Relaxed structures from a DFT study of the reaction Al(CH3)2* + H* → AlCH3* + CH4(g) (elimination from an adsorbed fragment; the group's CH3 leaves with the other site's H) at two bonded surface atoms (In-H and N-Al(CH3)2) on otherwise clean InN(10-10)

They can include metastable forms and reference structures, such as a clean host or a free molecule. Learned potentials proposed many of the starting structures, and made any amorphous part.

A slab (AlCH19In48N48), relaxed in r2SCAN+rVV10 with the first 48 atoms held:
117
Lattice="14.1508 0 0 0 11.4112 0 0 0 25" pbc="T T F"
H 0 5.147 6
H 3.538 5.147 6
H 7.075 5.147 6
H 10.613 5.147 6
H 0 10.852 6
H 3.538 10.852 6
H 7.075 10.852 6
H 10.613 10.852 6
H 0 2.487 6.701
H 3.538 2.487 6.701
H 7.075 2.487 6.701
H 10.613 2.487 6.701
H 0 8.193 6.701
H 3.538 8.193 6.701
H 7.075 8.193 6.701
H 10.613 8.193 6.701
In 0 0 7.658
In 3.538 0 7.658
In 7.075 0 7.658
In 10.613 0 7.658
N 0 2.165 7.658
N 3.538 2.165 7.658
N 7.075 2.165 7.658
N 10.613 2.165 7.658
In 0 5.706 7.658
In 3.538 5.706 7.658
In 7.075 5.706 7.658
In 10.613 5.706 7.658
N 0 7.87 7.658
N 3.538 7.87 7.658
N 7.075 7.87 7.658
N 10.613 7.87 7.658
In 1.769 2.853 8.68
In 5.307 2.853 8.68
In 8.844 2.853 8.68
In 12.382 2.853 8.68
N 1.769 5.018 8.68
N 5.307 5.018 8.68
N 8.844 5.018 8.68
N 12.382 5.018 8.68
In 1.769 8.558 8.68
In 5.307 8.558 8.68
In 8.844 8.558 8.68
In 12.382 8.558 8.68
N 1.769 10.723 8.68
N 5.307 10.723 8.68
N 8.844 10.723 8.68
N 12.382 10.723 8.68
N 1.784 2.149 10.723
N 5.28 2.125 10.685
N 8.87 2.127 10.686
N 12.369 2.148 10.722
In 5.254 5.677 10.691
In 8.896 5.678 10.69
N 1.774 7.825 10.71
N 5.299 7.845 10.706
N 8.851 7.845 10.706
N 12.377 7.826 10.711
In 1.77 11.371 10.74
In 5.284 11.365 10.727
In 8.865 11.365 10.727
In 12.381 11.371 10.739
In 1.78 5.643 10.768
In 12.37 5.644 10.768
N 7.076 4.939 11.567
In 0.002 2.841 11.715
In 3.562 2.847 11.745
In 7.073 2.78 11.654
In 10.591 2.851 11.738
In 0.001 8.546 11.704
In 3.533 8.546 11.723
In 10.618 8.546 11.722
In 7.075 8.602 11.656
N 7.075 10.733 11.736
N 0 5 11.803
N 0 10.705 11.767
N 3.533 10.704 11.787
N 10.617 10.703 11.785
N 3.576 5.011 11.861
N 10.574 5.013 11.863
In 7.074 5.718 13.477
N 7.069 2.125 13.7
N 7.078 7.838 13.737
N 0.001 2.125 13.81
N 3.59 2.167 13.844
N 10.566 2.167 13.839
N -0.001 7.82 13.799
N 3.565 7.793 13.821
N 10.582 7.796 13.825
In 7.072 11.389 13.837
In 0 5.666 13.92
In 0.001 11.369 13.884
In 3.54 11.401 13.895
In 10.612 11.402 13.891
In 3.615 5.647 13.989
In 10.533 5.65 13.993
In 1.779 2.993 14.586
In 12.376 2.993 14.583
In 1.779 8.698 14.559
In 5.318 8.735 14.555
In 8.832 8.744 14.555
In 12.37 8.7 14.558
In 5.381 2.837 14.794
In 8.766 2.844 14.753
N 1.775 10.724 14.818
N 12.375 10.725 14.817
N 5.321 10.756 14.826
N 8.829 10.766 14.825
N 1.804 5.022 14.862
N 5.574 5.022 14.941
N 8.573 5.012 14.946
N 12.345 5.022 14.861
Al 7.069 5.091 16.081
C 7.079 5.645 17.937
H 7.047 6.741 17.984
H 6.209 5.277 18.485
H 7.981 5.328 18.465
